Formula, Space group, System, Functional, Remark, Result
VTi2Te4, No. 2, "+2.4% biaxial strain in (001), no Poisson relaxation", DFT (r2SCAN), -, density of electronic states g(E) within roughly 0.4 eV on either side of the Fermi level 0.430 states/eV per atom; spin polarization around the Fermi energy 79.90 %; maximum spin magnetic moment on a single atom 2.589 μ_B
Re2WNbTe8, No. 25, -, r2SCAN+rVV10, -, density of electronic states g(E) within roughly 0.4 eV on either side of the Fermi level 0.460 states/eV per atom
C10H6Cl2AuI4N2, No. 2, -1% isotropic strain within the (001) plane, HSE06+D3(BJ), -, density of electronic states g(E) within roughly 0.4 eV on either side of the Fermi level 0.112 states/eV per atom; strain energy per atom 0.179 meV atom⁻¹; direction-averaged in-plane stress σip (positive for tension) -0.155 GPa
Sc3Ca2S6, No. 12, -, DFT-PBEsol, -, density of electronic states g(E) within roughly 0.4 eV on either side of the Fermi level 0.288 states/eV per atom; modulus of rigidity (Hill average) 44.99 GPa; aggregate Young's modulus Y (VRH) 110.3 GPa; isotropic Poisson ratio (VRH) 0.226; longitudinal acoustic velocity (polycrystalline average) 6.538 km s⁻¹; transverse wave speed cT in a polycrystalline solid 3.889 km s⁻¹
Pd5Ni5Nb2, No. 47, -, MS-PBEl, -, density of electronic states g(E) within roughly 0.4 eV on either side of the Fermi level 0.853 states/eV per atom
Sr2PdLiAs2, Amm2, -, SCAN+rVV10, -, density of electronic states g(E) within roughly 0.4 eV on either side of the Fermi level 0.479 states/eV per atom
MoHf5C4N2, No. 12, using the Hf5ZrC4N2 cell parameters, DFT (r2SCAN), -, density of electronic states g(E) within roughly 0.4 eV on either side of the Fermi level 0.254 states/eV per atom
Ni4AgPdSn8, C2/m, -3% biaxial strain in the (001) plane, hybrid DFT (HSE06), -, density of electronic states g(E) within roughly 0.4 eV on either side of the Fermi level 0.268 states/eV per atom; direction-averaged in-plane stress σip (positive for tension) -5.323 GPa
Au3IrKC6N6, No. 149, -, hybrid DFT (HSE06), -, density of electronic states g(E) within roughly 0.4 eV on either side of the Fermi level 0.142 states/eV per atom
molybdenum antimonide, No. 229, [001] axis strained uniaxially by +1%, DFT-PBEsol, -, density of electronic states g(E) within roughly 0.4 eV on either side of the Fermi level 0.835 states/eV per atom; strain energy per atom 0.832 meV atom⁻¹; axial stress under uniaxial loading (tensile positive) 1.240 GPa
Al5CuRu5Nb, No. 119, -, DFT (r2SCAN), -, density of electronic states g(E) within roughly 0.4 eV on either side of the Fermi level 0.356 states/eV per atom; modulus of rigidity (Hill average) 112.4 GPa; aggregate Young's modulus Y (VRH) 286.4 GPa; C11 371.4 GPa; C12 122.3 GPa; C13 141.7 GPa
La3Ni2O6, I4/mmm, at 8 GPa, DFT (r2SCAN), doubtful: two programs disagree under PBEsol, density of electronic states g(E) within roughly 0.4 eV on either side of the Fermi level 0.181 states/eV per atom
MgCdY6Si4, P4/mmm, -, DFT (LDA), -, density of electronic states g(E) within roughly 0.4 eV on either side of the Fermi level 0.841 states/eV per atom
C8H6N2O2Te4, No. 2, -, r2SCAN-L, -, density of electronic states g(E) within roughly 0.4 eV on either side of the Fermi level 0.096 states/eV per atom
Hg2Mg4STe5, No. 156, -, optB88-vdW, -, density of electronic states g(E) within roughly 0.4 eV on either side of the Fermi level 0.365 states/eV per atom
Ti4ZrSe10, No. 164, using the ZrTi4S10 cell parameters, rVV10, -, density of electronic states g(E) within roughly 0.4 eV on either side of the Fermi level 0.360 states/eV per atom; modulus of rigidity (Hill average) 42.37 GPa; aggregate Young's modulus Y (VRH) 107.9 GPa; C11 147.1 GPa; C12 45.42 GPa; C13 48.52 GPa
Pb4Si3, R3m, on the lattice of Sn4Si3, DFT (r2SCAN), -, density of electronic states g(E) within roughly 0.4 eV on either side of the Fermi level 0.208 states/eV per atom
InCuPdZr, No. 129, -, DFT-PBEsol, -, density of electronic states g(E) within roughly 0.4 eV on either side of the Fermi level 0.380 states/eV per atom
Ti5NbCu6, Immm, on the lattice of Ti5NbIr6, vdW-DF3-opt2, -, density of electronic states g(E) within roughly 0.4 eV on either side of the Fermi level 1.093 states/eV per atom
spinel nickel cobalt sulfide, -, -3% isotropic strain within the (001) plane, DFT-PBEsol, -, density of electronic states g(E) within roughly 0.4 eV on either side of the Fermi level 0.498 states/eV per atom; strain energy per atom 21.13 meV atom⁻¹; direction-averaged in-plane stress σip (positive for tension) -8.194 GPa
AlMnNb, No. 194, AFM stacking of FM (0001) layers, HISS, -, density of electronic states g(E) within roughly 0.4 eV on either side of the Fermi level 0.475 states/eV per atom; spin polarization around the Fermi energy 40.61 %; maximum spin magnetic moment on a single atom 4.373 μ_B
Sn6Ge5Si, No. 156, -0.8% isotropic strain within the (0001) plane, DFT-PBEsol, -, density of electronic states g(E) within roughly 0.4 eV on either side of the Fermi level 0.205 states/eV per atom; direction-averaged in-plane stress σip (positive for tension) -0.783 GPa
Ruddlesden–Popper V2Sr3O7, -, -, DFT (LDA), -, density of electronic states g(E) within roughly 0.4 eV on either side of the Fermi level 0.327 states/eV per atom; maximum spin magnetic moment on a single atom 0.000 μ_B
Mn3V6TiZr2, No. 71, [001] axis strained uniaxially by +1%, r2SCAN+rVV10, -, density of electronic states g(E) within roughly 0.4 eV on either side of the Fermi level 1.008 states/eV per atom